First-principles data

crystal & symmetry & theory & calculated E$_{gap}$ [eV] & measured \\
\hline
BaAu2SnS4 & Pban & HSE06 hybrid DFT & 2.45 & - \\
C40 VSi$_{2}$ & No. 180 & r2SCAN meta-GGA & 0.00 & band gap 0 eV (a metal, no gap) \\